Computed values

Crystal	Space group	Method	Result
Cl3CuH4N	P-4m2, #115	r2SCAN+U	average N Bader charge -1.14 e; average H Bader charge 0.49 e; average Cu Bader charge 0.95 e; average Cl Bader charge -0.59 e
As2PSb	P4mm, #99	r²SCAN	average Sb Bader charge 0.62 e; average As Bader charge -0.05 e; average P Bader charge -0.51 e
Ni6Ga5	C2/m	r²SCAN	average Ni Bader charge -0.29 e; average Ga Bader charge 0.35 e
Sc11Ir4Al9	Cmmm	r²SCAN	average Sc Bader charge 1.44 e; average Ir Bader charge -2.66 e; average Al Bader charge -0.58 e
CrNbSe4	P2/m, #10	r2SCAN+rVV10	average Cr Bader charge 1.21 e; average Nb Bader charge 1.74 e; average Se Bader charge -0.74 e
GaMg3	Pm-3m, #221	r²SCAN	average Mg Bader charge 1.19 e; average Ga Bader charge -3.58 e
Mn2HfTaO8	Cmmm	r2SCAN+U	average Mn Bader charge 1.98 e; average Hf Bader charge 2.72 e; average Ta Bader charge 3.01 e; average O Bader charge -1.21 e
F9Fe2Sc	P-3m1, #164	r2SCAN+U	average Fe Bader charge 2.20 e; average Sc Bader charge 2.29 e; average F Bader charge -0.74 e
ZrTi3	Pmm2	r²SCAN	average Zr Bader charge -0.28 e; average Ti Bader charge 0.09 e
CuSSe2Y4	P2/m, #10	r²SCAN	average Y Bader charge 1.70 e; average Cu Bader charge -2.04 e; average Se Bader charge -1.55 e; average S Bader charge -1.66 e
Ba2CaPd2	Immm, #71	r²SCAN	average Ba Bader charge 1.01 e; average Ca Bader charge 1.18 e; average Pd Bader charge -1.60 e
InYb2	Pnma, #62	r²SCAN	average Yb Bader charge 1.06 e; average In Bader charge -2.12 e
CrO3Si	C2/c, #15	r2SCAN+U	average Cr Bader charge 1.52 e; average Si Bader charge 3.33 e; average O Bader charge -1.62 e
ordered SrSe0.5S0.5	P4/mmm, #123	r2SCAN+rVV10	average Sr Bader charge 1.51 e; average Se Bader charge -1.49 e; average S Bader charge -1.53 e
CuPt4Sc5	P4/mmm, #123	r²SCAN	average Sc Bader charge 1.65 e; average Pt Bader charge -1.73 e; average Cu Bader charge -1.33 e
C9H9N3O4	P-1, #2	r2SCAN+rVV10	average C Bader charge 0.72 e; average H Bader charge 0.11 e; average O Bader charge -1.19 e; average N Bader charge -0.90 e